First-principles data

PBE0-D3(BJ) on r2SCAN+rVV10 geometries run on amorphous InGaZnO₄ network, reaction Zn-O + NH3 → Zn-NH2 + H-O of one molecule with one Zn-O bond, at one 1.95 Å bond picked for a low transition state and for a low product, with the attacked Zn bonded to 4 O, and the leaving O to 2 Zn, 1 Ga and 1 In at angles of 90°, 104° and 157° to the bond (remark: barely checked against measurements; a learned potential made the glass; other bonds change too; probably about 0.2 eV too low, to judge by coupled cluster on molecules; the search is unsure in glasses with a metal; includes the molecule's move from another atom, where it may react more easily; the attacked bond doesn't fully break; a higher saddle may lie on the way) finished: ΔE‡ relative to the molecule's lowest minimum beside the bond = 0.91 eV
ωB97M-V//r2SCAN+rVV10 run on hydroxylated TiO₂ (anatase) (001), 4.7 terminal OH/nm^2, reaction O-H* + (O)2Ti(OiPr)2* → (O)3Ti(OiPr)* + iPrOH (later ligand exchange; following O-H* + Ti(OiPr)4 → O-Ti(OiPr)3* + iPrOH and then O-H* + O-Ti(OiPr)3* → (O)2Ti(OiPr)2* + iPrOH; the grafted Ti is bonded to two O of the surface), 1.28 nm² surface cell (remark: r2SCAN+rVV10 missed its lab check on barriers; may be largely strain) finished: forward activation energy, maximum minimum-to-transition-state rise = 0.52 eV, E_rev‡, largest minimum-to-saddle rise = 0.15 eV
HSE06-D3(BJ)//r2SCAN+rVV10 run on (0001) surface of fluorinated α-Al₂O₃, 15.3 F atoms/nm², ligand transfer F* + AlCl(CH3)2 → CH3* + AlFCl(CH3), which hands CH3 to a top Al atom (originally bonded to 3 O and 3 F; already with 2 CH3 in place of as many F), 1.37 nm² surface cell (remark: r2SCAN+rVV10 missed its lab check on barriers; a higher saddle may lie on the way; a lower path may exist; a surface atom is also pulled from its site; other bonds change too) finished: barrier height measured from the adsorbed state = 1.22 eV, transition-state energy relative to the separated reactants = 0.64 eV, backward barrier from an intermediate = 0.35 eV, overall activation barrier including product desorption (maximum energy increase from any state to a subsequent one) = 2.27 eV
HSE06-D3(BJ)//r2SCAN+rVV10 run on hydroxylated α-cristobalite SiO₂(101) (4.9 OH/nm², single silanols), etch step (*O)ZrF3 + HF(g) → *OH + ZrF4(g) (HF breaking the last Zr-O back bond; once the site has reacted with 2 HF; Zr in place of the reacting Si atom; the site also has a dative bond to *OH), 1.63 nm² surface cell (remark: r2SCAN+rVV10 missed its lab check on barriers; the saddle may be that of another motion) finished: barrier height ΔE‡ above the adsorbed pre-reaction complex = 0.76 eV, transition-state energy relative to the separated reactants = 0.21 eV, ΔE‡_rev (from an intermediate) = 0.90 eV, overall E_a (max. rise from any state to a later one, incl. desorption) = 1.64 eV
rev-vdW-DF2//r2SCAN+rVV10 run on Si0.5Ge0.5(100)-(2×1), with one H on each dimer atom, etch step (*Ge)SiH3 + *Ge-H → *Ge + *Ge + SiH4(g) (SiH4 leaving, with a neighbour's H; once the site has reacted with 2 H2), at the Si that starts bonded to H at 1.48, H at 1.48, H at 1.49 and Ge at 2.39 Å, whose 2.39 Å bond breaks, 1.22 nm² cell (remark: r2SCAN+rVV10 missed its lab check on barriers; one random arrangement of the alloy) finished: energy barrier = 1.24 eV
RPBE//r2SCAN+rVV10 run on InAs(001)-β2(2×4), clean, reaction H2O(g) → OH* + H* (dissociative adsorption; OH goes to the In atom and H to the As atom) at a threefold atom at the trench's edge and the dimer atom that it bears (bare In and bare As), 2.96 nm² surface cell (remark: r2SCAN+rVV10 missed its lab check on barriers) finished: ΔE‡ (from the adsorbed state) = 1.29 eV, transition-state energy relative to the separated reactants = 1.00 eV, activation energy for the back reaction = 0.76 eV
rev-vdW-DF2//r2SCAN+rVV10 run on a-Si₃N₄ with 4.3 NH₂/nm² and 4.3 NH/nm², etch step (*N)SiF3 + HCl(g) → *NH + SiClF3(g) (HCl breaking the last Si-N back bond; once the site has reacted with 2 HF), Si site with initial Si-F bond lengths of 1.58, 1.58 and 1.58 Å and Si-N of 1.67 Å, cleavage of the 1.67 Å bond, 1.16 nm² surface cell (remark: r2SCAN+rVV10 missed its lab check on barriers; a higher saddle may lie on the way; a proton is already shared or passed in the adsorbed state; its edge-sharing tetrahedra may be unusually reactive; one patch of a glass that a learned potential made; one site of one small amorphous model; the surface is metastable, as it has a lower form) finished: barrier height ΔE‡ above the adsorbed pre-reaction complex = 1.39 eV, overall E_a (max. rise from any state to a later one, incl. desorption) = 1.41 eV
HSE06-D3(BJ)//r2SCAN+rVV10 run on otherwise clean GaN(10-10), with one In atom in the nearest like top site that isn't bonded to the site, reaction CH3* + H* → CH4(g) (recombinative desorption) at two bonded surface atoms (Ga-CH3 and N-H), 1.32 nm² cell (remark: r2SCAN+rVV10 missed its lab check on barriers) finished: activation barrier = 2.46 eV, ΔE‡_rev (adsorbed products) = 1.01 eV
RPBE//r2SCAN+rVV10 run on clean (100) surface of MgO, reaction TiCl4 → TiCl3* + Cl* (dissociative adsorption), 1.41 nm² surface cell (remark: r2SCAN+rVV10 missed its lab check on barriers; the saddle covers only part of the step) finished: ΔE‡ (from the adsorbed state) = 0.61 eV, transition-state energy relative to the separated reactants = -0.09 eV
RPBE//r2SCAN+rVV10 run on hydroxylated m-ZrO₂(001) with 7.5 bridging OH per nm², reaction O-H* + SiH3(NiPr2) → O-SiH3* + HNiPr2 (first ligand exchange), 1.07 nm² supercell (remark: r2SCAN+rVV10 missed its lab check on barriers; other bonds change too; the saddle may be that of another motion) finished: E_a (largest rise from a local minimum to a saddle point) = 0.52 eV, transition-state energy relative to the separated reactants = 1.03 eV, reverse E_a, largest rise from a local minimum to a saddle along the reverse path = 0.83 eV, overall E_a (max. rise from any state to a later state, incl. desorption) = 1.03 eV
r2SCAN+rVV10 run on otherwise H-covered Ge(001)-2×1, reaction GeCl3* + H* → GeCl2* + HCl(g) (elimination from an adsorbed fragment; the group's Cl leaves with the other site's H) at neighbouring atoms of two dimers in one row (Ge-GeCl3 and Ge-H), 2.56 nm² cell (remark: not checked against measurements) finished: activation barrier = 2.12 eV
r2SCAN+rVV10 run on bare hexagonal La2O3(0001), etch step *OH + *OH → *O + H2O(g) (H2O forming from OH and a neighbouring OH; once the site has reacted with 2 HCl), 1.20 nm² cell (remark: not checked against measurements; other bonds change too; the initial surface may have a lower form) finished: energy barrier = 0.93 eV, ΔE‡_rev (adsorbed products → TS) = 0.25 eV, overall E_a (max. rise from any state to a later one, incl. desorption) = 1.43 eV
RPBE//r2SCAN+rVV10 run on otherwise hydrogen-terminated Ge(001) 2x1 surface, reaction SiHCl3(g) → SiHCl2* + Cl* (dissociative adsorption; SiHCl2 goes to the Ge atom and Cl to the Sn atom) at the two atoms of one dimer (bare Ge and bare Sn), 2.56 nm² surface cell (remark: r2SCAN+rVV10 missed its lab check on barriers) finished: ΔE‡ (from the adsorbed state) = 0.59 eV, transition-state energy relative to the separated reactants = 0.85 eV, activation energy for the back reaction = 1.31 eV, energetic span of the reaction path (largest rise from any state to a later one) = 0.85 eV
rev-vdW-DF2//r2SCAN+rVV10 run on GaN (10-10) surface, NH₂:Ga = 1:1 and H:N = 1:1 in the top layer, NH₂ on Ga and H on N, reaction N-GaMe2* + NH2 → N-GaMe(NH2)* + Me (ligand's substitution by a radical; following N-H* + GaMe3 → N-GaMe2* + CH4; the grafted Ga is bonded to one N and one NH2 of the surface), 0.99 nm² surface cell (remark: not checked against measurements) finished: ΔE‡ (from the adsorbed state) = 0.70 eV, transition-state energy relative to the separated reactants = 0.52 eV, ΔE‡_rev (adsorbed products) = 1.58 eV, effective energy barrier including the desorption step (largest climb from any state to any later state) = 0.70 eV
r2SCAN+rVV10 run on (10-10) face of AlN with all outermost Al singly OH-terminated and all outermost N singly H-terminated, reaction O-H* + AlMe3 → O-AlMe2* + CH4 (first ligand exchange), 0.93 nm² supercell (remark: this method missed its lab check on barriers) finished: intrinsic activation energy (adsorbed state to transition state) = 0.65 eV, transition-state energy relative to the separated reactants = -0.83 eV, ΔE‡_rev (adsorbed products → TS) = 2.23 eV
RPBE//r2SCAN+rVV10 run on fluorinated (111) surface of cubic bixbyite In₂O₃, 3.4 F atoms/nm², ligand transfer F* + Si(CH3)3(NMe2) → NMe2* + SiF(CH3)3, which hands NMe2 to a top In atom (originally bonded to 3 O and 3 F), 1.78 nm² surface cell (remark: r2SCAN+rVV10 missed its lab check on barriers; a higher saddle may lie on the way; the barrier may be largely the molecule's release from another site; the reagent may bind far more strongly at the surface's O) finished: barrier height measured from the adsorbed state = 2.15 eV
PBE0-D3(BJ) on r2SCAN+rVV10 geometries run on amorphous La₂Si₂O₇ network, reaction Si-O + HBr → Si-Br + H-O of one molecule with one Si-O bond, for cleavage of one 1.66 Å bond selected for a low transition-state energy, where the attacked Si has 4 O neighbors and the departing O has 2 Si neighbors, with an Si–O–Si angle of 123° (remark: barely checked against measurements; a learned potential made the glass; other bonds change too; probably about 0.2 eV too low, to judge by coupled cluster on molecules; the search is unsure in glasses with a metal; the highest of 2 saddles; the molecule is no longer intact at the start) finished: ΔE‡ relative to the molecule's lowest minimum beside the bond = 0.41 eV
HSE06-D3(BJ)//r2SCAN+rVV10 run on hydroxylated β-Ga2O3(010), with 5.8 terminal OH and 5.8 bridging OH per nm², reaction OH* + H2S → SH* + H2O (surface group's replacement), 1.37 nm² cell (remark: not checked against measurements; the barrier may be largely the molecule's release from another site) finished: ΔE‡ (from the adsorbed state) = 0.37 eV, transition-state energy relative to the separated reactants = -0.22 eV, ΔE‡_rev (adsorbed products) = 0.51 eV, effective energy barrier including the desorption step (largest climb from any state to any later state) = 0.41 eV
r2SCAN+rVV10 run on Si(100)-(2×1):H,OH in which every dimer carries one OH and one H and every OH sits on the same side of the row, etch step (*Si)2(*SiH)Si(OH) + HF(g) + HF(g) → (*Si)2(*SiH)SiF + HF(g) + H2O(g) (HF replacing OH, with a second HF as the proton's relay), 1.18 nm² surface cell (remark: this method missed its lab check on barriers; a barrierless path may exist; a higher saddle may lie on the way; the saddle covers only a later part of the step; the surface is metastable, as it has a lower form) finished: barrier height measured from the adsorbed state = 0.76 eV, overall activation barrier including product desorption (maximum energy increase from any state to a subsequent one) = 1.14 eV
r2SCAN on r2SCAN+rVV10 geometries run on amorphous HfSiO4, reaction Hf-O + H2S → Hf-SH + H-O of one molecule with one Hf-O bond, at one 2.02 Å bond picked as typical, with the attacked Hf bonded to 6 O, and the leaving O to 3 Hf at angles of 113° and 147° to the bond (remark: barely checked against measurements; a learned potential made the glass; other bonds change too; probably about 0.2 eV too low, to judge by coupled cluster on molecules; the search is unsure in glasses with a metal; includes the molecule's move from another atom, where it may react more easily; the attacked bond doesn't fully break) finished: ΔE‡ relative to the molecule's lowest minimum beside the bond = 0.91 eV
HSE06-D3(BJ)//r2SCAN+rVV10 run on H-covered 3C-SiC(001)-2×1, reaction NH3(g) + H* → NH2* + H2(g) (exchange with a surface group; the two bonds swap partners) at a surface Si atom, 1.52 nm² cell (remark: not checked against measurements) finished: ΔE‡ (from the adsorbed state) = 1.48 eV, transition-state energy relative to the separated reactants = 1.24 eV, ΔE‡_rev (adsorbed products) = 1.60 eV, effective energy barrier including the desorption step (largest climb from any state to any later state) = 1.48 eV
r2SCAN+rVV10 run on bare tetragonal SrTiO3(001), TiO2-ended, etch step CHF3(g) → CHF2 (on 1 O and 1 Ti) + F (on 1 Ti) (CHF3 breaking its C-F bond), 1.21 nm² cell (remark: not checked against measurements) finished: barrier height measured from the adsorbed state = 1.38 eV, transition-state energy relative to the separated reactants = 0.74 eV, energy barrier for the back reaction = 3.11 eV, effective barrier, defined as the largest rise from any state to a later state = 1.38 eV
r2SCAN+rVV10 run on bare Ta(110), reaction GaMe3 → GaMe2* + Me* (dissociative adsorption), 1.23 nm² cell (remark: this method missed its lab check on barriers) finished: ΔE‡ (from the adsorbed state) = 0.08 eV, transition-state energy relative to the separated reactants = -2.07 eV, activation energy for the back reaction = 1.16 eV
PBE0-D3(BJ) on r2SCAN+rVV10 geometries run on amorphous MgSiO₃ network, reaction Mg-O + H2 → Mg-H + H-O of one molecule with one Mg-O bond, reaction at the bond whose TS lies lowest of those examined (remark: barely checked against measurements; a learned potential made the glass; probably about 0.2 eV too low, to judge by coupled cluster on molecules; the search is unsure in glasses with a metal; a higher saddle may lie on the way) finished: ΔE‡ relative to the molecule's lowest minimum beside the bond = 0.75 eV
HSE06-D3(BJ)//r2SCAN+rVV10 run on non-crystalline Si₂N₂O with functional groups at areal densities of 1.7 nm⁻² (NH₂), 3.4 nm⁻² (OH) and 3.4 nm⁻² (NH), etch step (*N)(*O)2SiF + H2O(g) → (*N)(*O)SiF(OH) + *OH (H2O breaking the Si-O back bond), reactive Si (initial bond lengths to F, O, O, N of 1.59, 1.62, 1.62, 1.70 Å), scission of the 1.62 Å bond, 1.18 nm² supercell (remark: r2SCAN+rVV10 missed its lab check on barriers; its edge-sharing tetrahedra may be unusually reactive; one patch of a glass that a learned potential made; one site of one small amorphous model; the surface is metastable, as it has a lower form) finished: barrier height ΔE‡ above the adsorbed pre-reaction complex = 1.65 eV, transition-state energy relative to the separated reactants = 0.83 eV, energy barrier for the reverse reaction = 0.96 eV